Computed values

Crystal  Case  Functional  Remark  Result
S at the coincidence interface of Cu(111) with Ti-terminated TiN(111)  substituting for Cu 1.1 Å from the interface plane, one solute atom per 0.66 nm², matched at 4:3 surface cells, rotated by 30°, TiN strained by -2.4% and -2.4%  DFT-r2SCAN  not checked against measurements; an idealized interface, with no sites tried inside the TiN  E$_{seg}$ vs. substitutional solute in bulk Cu (E$_{seg}$ < 0: segregation favored) -1.10 eV
Al impurity at the Sigma 11 (332) symmetric tilt boundary about [1-10] in fcc Cu  area per solute atom of 1.20 nm²  RPBE  the same calculation in r2SCAN missed its lab check  impurity segregation energy from substitutional solution in bulk copper, energetically most favourable site (negative if bound) -0.07 eV
S at the coincidence interface of Cu(111) with bcc Ta(110)  one solute atom per 0.78 nm², matched at 14:10 surface cells, rotated by 10.2°, Ta strained by 3.1% and -2.7%  RPBE  not checked against measurements; an idealized interface, with no sites tried inside the Ta  impurity segregation energy from substitutional solution in bulk copper, energetically most favourable site (negative if bound) -1.86 eV
palladium at the coincidence-lattice interface of copper (111) with the nitrogen-terminated (0001) face of WC-type TaN  most compressed Cu site substituted (one solute per 0.66 nm²), 4:3 commensurate cells, misorientation 30°, TaN strains -0.6% and -0.6%  DFT-r2SCAN  not checked against measurements; an idealized interface, with no sites tried inside the TaN  E$_{seg}$ vs. substitutional solute in bulk Cu (E$_{seg}$ < 0: segregation favored) 0.56 eV
interfacial Ti in the Cu(111)/Al$_2$O$_3$(0001) coincidence interface (alpha polymorph of Al$_2$O$_3$, O-terminated)  1 solute per 0.72 nm², 13:4 surface unit cell match, twist angle 13.9°, Al$_2$O$_3$ strain -4.2% and -4.2%  RPBE  not checked against measurements; an idealized interface, with no sites tried inside the Al2O3; a lower, rearranged form isn't counted; the host has moments that may be an artifact  impurity segregation energy from substitutional solution in bulk copper, energetically most favourable site (negative if bound) -5.47 eV
Mg at the Cu(111)‖3C-SiC(111) coincidence interface, SiC being Si-terminated  most open Cu site, solute density 1/0.72 nm⁻², coincidence cell 13:9, twist 13.9°, ε(SiC) = -1.4%, -1.4%  DFT-r2SCAN  not checked against measurements; an idealized interface, with no sites tried inside the SiC  E$_{seg}$ vs. substitutional solute in bulk Cu (E$_{seg}$ < 0: segregation favored) -0.07 eV
Pt segregant at the coincidence interface between Cu(111) and β-Si$_3$N$_4$(0001)  1 solute per 0.50 nm², 9:1 surface unit cell match, twist angle 0°, Si$_3$N$_4$ strain -0.3% and -0.3%  DFT-PBEsol  not checked against measurements; an idealized interface, with no sites tried inside the Si3N4  impurity segregation energy from substitutional solution in bulk copper, energetically most favourable site (negative if bound) -0.14 eV
Cu(111)/double-layer graphene coincidence interface containing Al  0.66 nm² per solute atom, 12:13 coincidence of surface unit cells, 16.1° in-plane rotation, strain in graphene of -1.5% and -1.5%  rev-vdW-DF2  not checked against measurements; an idealized interface, with no sites tried inside the graphene  impurity segregation energy from substitutional solution in bulk copper, energetically most favourable site (negative if bound) -0.08 eV